DFT results

| Compound | Symmetry | System | Functional | Remark | Result |
|---|---|---|---|---|---|
| the reaction RhCl(PF3)2* → RhCl(PF3)* + PF3* on Rh(111) precovered with 10.2 O per nm² | - | 1.57 nm² cell | r2SCAN+rVV10//rev-vdW-DF2 | the same calculation in rev-vdW-DF2 missed its lab check on clean surfaces' barriers; the barrier may be too high, as the path starts above the reactants' lowest state; the slab's lower magnetic state isn't used | activation barrier relative to the adsorbed reactant 0.88 eV; TS energy vs. gas-phase reactant -2.04 eV; change in transition-state energy from the clean surface, with both energies relative to the gas 1.64 eV |
| rutile germanium oxide | No. 136 | Cd_Ge center, lowest-energy structure taken separately for each charge | HSE06 | the supercell may bias an open shell's anisotropy; not checked against measurements | algebraically smallest eigenvalue of P_ij, the elastic dipole tensor, in the -1 charge state with E_F at the valence-band edge (positive if the crystal expands) 14.1 eV; second-largest principal value of the elastic dipole tensor P_ij at q = -1 with the Fermi level at the valence band edge (positive sign for expansion) 23.1 eV; largest principal value of the elastic dipole tensor in charge state -1 with the Fermi level at the VBM (positive for lattice expansion) 26.9 eV |
| baddeleyite (zirconium oxide) | - | Ir_Zr center, charge -2, spin 1/2, about C1 symmetry, nucleus: O with 1 Ir at 1.99 Å and 3 Zr at 2.12 to 2.28 Å, 1.99 Å from the atom with the most spin | DD-PBE0 on HSE06 geometries | this charge is never the stable one | isotropic ¹⁷O hyperfine constant A_iso -4.10 MHz; axial component of the ¹⁷O hyperfine tensor, (A∥ − A_iso)/2 -9.83 MHz; ¹⁷O NQCC -2.53 MHz; ∫(ρ↑ − ρ↓) dV over the atom's Voronoi cell 0.065 electrons |
| zinc-blende aluminium arsenide | No. 216 | Cr_Al center, spin magnetic moments of 2 and 3 μB in charge states +1 and 0, respectively | HSE06 | may be a broken-symmetry spin state; such values missed their lab check | 0 K emission peak width (FWHM) for capture of a CBM electron by the +1 charge state 0.15 eV |
| Ge(111), with one H on each top Ge atom | - | etch step (*Ge)GeF3 + HF(g) + NH3(g) → *GeH + GeF4(g) + NH3(g) (HF breaking the last Ge-Ge back bond, with NH3 as the proton's relay; once the site has reacted with 2 HF), 1.25 nm² cell | r2SCAN+rVV10 | not checked against measurements | coadsorption energy E_coads of both reactant molecules (negative = bound) -1.13 eV |
| amorphous In-Ga-Zn-O (In:Ga:Zn = 2:3:1) | - | O atom (bonded to 2 In and 1 Ga; 2.94 Å from the defect) at an O vacancy holding one H (charge +1; as H on metal; the missing O was bonded to 2 In and 2 Ga; nearest metals Ga at 1.9 Å, Ga at 2.4 Å, In at 2.4 Å, In at 2.8 Å and In at 3.4 Å) | LAK on r2SCAN geometries | such values missed their lab check; a learned potential made the glass | ¹⁷O QCC (C_Q) 4.56 MHz |
| Ge(SiH3)2(OH)-SiH3 + NH4⁺/F⁻ (aqueous Ge–Si cleavage, SiGe cluster model) | - | 1 M pre-complexed etchant, +3 explicit H2O, direct reaction, no adduct formed | ωB97M-V/C-PCM//B3LYP-D4 | this method missed its lab check; the change with temperature is unreliable; rough, as its top isn't a saddle; ωB97M-V's barriers for Ge and SiGe are far above those from measured etch rates | log10(k_Eyring/s⁻¹) per bond at 80 °C with 1 mol/L pre-associated etchant -10.0 |
| amorphous In-Ga-Zn oxide (In:Ga:Zn = 3:1:2) | - | Zn atom (bonded to 5 O; 3.78 Å from the defect) (the lower in coupling of 2 such) at an O vacancy with one H 2.8 Å away (charge -1; as H on metal; the missing O was bonded to 2 In, 1 Ga and 1 Zn; the metals nearest to the vacant site are In at 1.5 Å, In at 2.1 Å, Zn at 2.2 Å, Ga at 2.2 Å and Ga at 3.4 Å) | HSE06 on r2SCAN geometries | such values missed their lab check; a learned potential made the glass; metals trap two of the electrons, and in HSE06 such forms are almost never as stable as charge +1 | nuclear quadrupole coupling constant C_Q of ⁶⁷Zn -25.6 MHz |
| CF2 adsorbed on GaN(10-10) carrying a single OH on every top-layer Ga and a single H on every top-layer N | - | adsorbed as the whole molecule, 1.01 per square nanometre | r2SCAN+rVV10 | not checked against measurements; at best metastable, as a reacted form is lower in r2SCAN+rVV10; a bond of the surface opens | energy of adsorption, negative when adsorption is favorable -1.17 eV |
| (Y, Mo) co-doped monoclinic HfO2 (P21/c) with 12.5% Y and 6.25% Mo on the cation sites | - | cell and ions relaxed to zero stress, single Hf26Y4Mo2O64 SQS cell | r2SCAN+rVV10 | - | ECN of O 3.3; average bond distance of O to its bonded neighbors 2.120 angstrom |
| amorphous InGaZnO4 with an amorphous SiO2 overlayer | - | O atom (bonded to 1 H at 1.02 Å and 2 Ga at 1.86 to 2.02 Å; bonded to the added H; 4.2 Å into the amorphous InGaZnO4 from the interface) at a Ga vacancy with added H (charge -2; 3.0 Å into the amorphous InGaZnO4 from the interface) in a stack | HSE06 | one small model of the interface; includes a wider rearrangement of the stack | IAO partial charge on O in the ground state -0.72 e |
| 4H-SiC:Tl (P63mc, [Tl] = 3.0×10²¹ cm⁻³, 6.25% of Si sites) | - | periodic supercell, dopant charge state q = 0, h site next to 4 C, undoped r2SCAN cell parameters, site point group 3m, SOC not included | r2SCAN | not checked against measurements; another form is close in energy, and other methods may prefer it; its carriers are neither clearly free nor bound | total magnetization per dopant atom 0.44 μ_B; local magnetization on Tl 0.05 μ_B; magnetic moment on the ligands of Tl 0.22 μ_B |
| C2H4/h-BN (freestanding monolayer) | - | adsorbed as the whole molecule, 0.74 per square nanometre | rev-vdW-DF2//r2SCAN+rVV10 | not checked against measurements | energy of adsorption, negative when adsorption is favorable -0.18 eV |
| TaP | I41md | (100) surface, NbAs-type structure, 16.6 Å slab, relaxed in the 1×1 cell, a cut that shares one atomic plane's atoms between the two sides, with Ta and P outermost on both sides, on one of the slab's two faces, for the P atom 0.57 Å below the outermost atom | r2SCAN | r2SCAN probably overstates the clean faces' magnetism; the clean faces are a reconstruction, which may need heat to form | atomic displacement along the outward surface normal from the bulk-truncated position 0.90 angstrom; lateral displacement relative to the bulk-terminated position 2.13 angstrom; q_Bader -1.14 e; d_min(P-Ta) 2.492 angstrom |
| quartz (silicon(IV) oxide) | No. 154 | F_O–Hf_Si pair, spin state with total moment 0 μB for defect charge +1 and 1 μB for defect charge 0, metastable form of the defect at charge +1 | r2SCAN | it has rearranged away from the named sites; one charge is never the lowest (negative U); this method missed its lab check | donor level (1+/0) above E_v 4.58 eV; donor level (1+/0) below E_c 2.03 eV |
| gallium zinc oxide (amorphous, 1 Ga per 2 Zn) | - | O atom (bonded to 2 Ga and 2 Zn; to 1 Ga and 2 Zn without the defect; 2.95 Å from the defect) at interstitial H (charge -1; as H on metal; nearest metals Ga at 1.5 Å, Ga at 2.6 Å, Zn at 2.9 Å, Zn at 3.0 Å and Ga at 3.1 Å) | HSE06 on r2SCAN geometries | such values missed their lab check; a learned potential made the glass; usually not the lowest form at this charge; includes a lasting rearrangement of the glass | ¹⁷O QCC (C_Q) 3.14 MHz |